Computed values

| crystal | case | functional | remark | result |
|---|---|---|---|---|
| 4-atom rhodium cluster supported on bare β-Si3N4(0001) | lowest total energy among the structures sampled, no cluster-surface reaction | r2SCAN+rVV10 | this method missed its lab check; an atom lies within the surface; the surface is metastable, as it has a lower form | dissociation energy for loss of one atom as an isolated adatom -0.38 eV |
| amorphous SiO2 with 4.1 OH per nm² | reaction O-H* + InCp → O-In* + CpH (InCp = (cyclopentadienyl)indium) at a full inhibitor layer of (dimethylamino)trimethylsilane (bound by SiMe3(NMe2) + H* → SiC3H9* + C2H7N; 2.8 per nm²), less one molecule per cell,, 1.45 nm² cell, gas at 10 Pa | transition-state theory on optB88-vdW//r2SCAN+rVV10 | not checked against measurements; one patch of a glass that a learned potential made; the slab has a lower form; with estimated vibrations | base-10 logarithm of the per-site net rate in s⁻¹ at 150 °C, assuming no competing reactions 0.1; base-10 logarithm of the per-site net rate in s⁻¹ at 250 °C, assuming no competing reactions 0.2; base-10 logarithm of the per-site net rate in s⁻¹ at 350 °C, assuming no competing reactions 0.3 |